First-principles data

With DFT (PBEsol), we obtain for a (11-20)-oriented surface of hexagonal HfMoN2 (No. 187) (t_film = 10.8 Å) a γ_surf of 1.65 J m-2. With DFT (PBE), we obtain for K3RbNi2O4 (Amm2) a heat of formation of -1.15 eV atom⁻¹. Calculations on a sheet of HfS8Sn3 with HSE06@PBE yield a CBM depth below vacuum of 5.53 eV. With SevenNet-0 (machine-learned potential), we obtain for tetragonal LiSbTe2 (No. 113) (remark: doubtful: it relaxed to a cell whose proportions differ from the given one's by over 8%) a G_Hill of 7.69 GPa, a Hill Young's modulus EH of 20.69 GPa, a C11 of 45.04 GPa, a C12 of 25.15 GPa, a C13 of 16.58 GPa and a C33 of 19.70 GPa.